compound & symmetry & case & theory & remark & result \\
\hline
ScFe4Si2 & P42/mnm & (001) surface, 7.4 Å film & HISS & doubtful: it includes the strain energy of another functional's geometry & surface energy γ 1.5 J m⁻² \\
Zr₂N₂O (101) surface & I4/mmm, #139 & slab thickness = 11.3 Å & vdW-DF2 & doubtful: it includes the strain energy of another functional's geometry & surface energy γ 0.9 J m⁻² \\
ZrTiSi₂O₈ & I4̄m2, #119 & - & DFT-r2SCAN & - & median optical excitation energy 8.023 eV \\
Au₄In₁₀Bi & P1̄, #2 & neutral vacant Au site (site 1 of 2), 30-atom supercell, elemental reference states & DFT-r2SCAN & - & defect formation enthalpy ΔH_f 1.2 eV \\
Mg₆CuZn (100) surface & I4/mmm, #139 & slab thickness = 6.6 Å & HISS & - & work function Φ 3.8 eV \\
CrFe₂Rh (100) surface & I4/mmm, #139 & slab thickness = 7.2 Å & DFT-PBEsol & doubtful & net magnetic moment μ 0.6 μ_B/atom \\
La5Ga2 & C2/c & (001) surface, 13.0 Å film & DFT-PBEsol & - & surface energy γ 1.0 J m⁻² \\
ScCo2ZnGe2 & P-3m1 & Mg substituting for Zn, 1 in 6 & DFT-PBEsol & - & N(E) within ~0.4 eV of E_F 0.655 states/eV per atom \\
ZrSeTe & P6₃mc, #186 & 2D sheet, N = 2 layers & HSE06+D3(BJ) & - & calculated lowest direct band-gap energy E_dir 0.959 eV \\
Pt₃Ni & Pmmm, #47 & - & r2SCAN+rVV10 & - & net magnetic moment μ 0.5 μ_B/atom \\
Ta6Al7 & - & (10-11) film, about 13 Å thick, with Si for the outermost Al & DFT-PBEsol & - & work function Φ 4.0 eV \\
Ag₃Cu (110) surface & P4/mmm, #123 & slab thickness = 8.0 Å & HSE03 & - & work function Φ 4.0 eV \\